Computed values

compound  symmetry  system  method  remark  result
marcasite-type RuTe<sub>2</sub>  Pnnm, orthorhombic  O replacing Te (O<sub>Te</sub>), at the allowed chemical potentials that minimize its formation energy  r2SCAN with HSE06 band edges  further charges may be stable  defect formation energy E^f for a mid-gap Fermi level 2.82 eV
orthorhombic SnIn<sub>2</sub>O<sub>5</sub>  Cmcm, orthorhombic  Sn self-interstitial (Sn<sub>i</sub>)  DD-RSH-CAM  further charges may be stable  (4+/2+) transition level above the valence band 3.06 eV; (4+/2+) transition level below the conduction band 1.19 eV; (2+/1+) double donor level above the valence band 4.13 eV; (2+/1+) double donor level below the conduction band 0.12 eV; (1+/0) donor level above the valence band 4.22 eV; donor ionization energy (1+/0) 0.03 eV
Al(IO3)3  P63  (11-20) surface, ending in half a plane of Al over O  r²SCAN  -  shift of the outer Al atoms toward the vacuum, relative to the slab midplane -1.24 Å
hexagonal LaO<sub>3</sub>H<sub>3</sub>(10-10) surface  -  O-terminated, with 2 H beneath  r²SCAN  -  surface energy per unit area 0.40 J/m^2
tetragonal Ag<sub>2</sub>CaSr<sub>2</sub>(201) surface  P4/mbm, tetragonal  Ag-terminated, with Sr beneath  r²SCAN  -  surface energy per unit area 0.55 J/m^2
4H-SiC  -  diffusion of the B<sub>C</sub>-V<sub>C</sub> complex, singly positive  HSE06  this method missed its lab check  migration energy barrier E<sub>m</sub> within the (0 0 1) plane 5.26 eV
orthorhombic Sc<sub>3</sub>SeS<sub>2</sub>(010) surface  Immm, orthorhombic  Sc<sub>3</sub>SeS<sub>2</sub>-terminated, with Sc<sub>3</sub>SeS<sub>2</sub> beneath  r²SCAN  -  surface energy per unit area 0.50 J/m^2
Mg3HgS4  P-43m  Cr on Mg's site  r2SCAN with HSE06 band edges  further charges may be stable  number of unpaired electrons (q = +2) 2; number of unpaired electrons (q = +1) 3; number of unpaired electrons (q = 0) 4